{"formula": "Ca3NiO7Ta", "sg": "I4mm", "xc": "PBE+U", "net magnetic moment [μB per atom]": 0.08}
{"formula": "barium aluminum tantalate", "sg": "Fm-3m", "xc": "DFT (LDA)", "mean electron effective mass [electron masses]": 0.81}
{"formula": "ScVAs2", "sg": "R-3m", "case": "+0.8% biaxial strain in the (0001) plane", "xc": "DFT-PBE", "density of states within about 0.2 eV of the Fermi level [states/eV per atom]": 0.900, "mean Fermi velocity [10⁵ m/s]": 2.092, "spin polarisation near the Fermi level [%]": 79.36, "largest spin moment on one atom [μB]": 1.879}
{"formula": "Al2As2InP", "sg": "I-4m2", "case": "pressure: 0.5 GPa", "xc": "DFT-PBE", "hole mass (harmonic mean over directions) [m_e]": 0.208}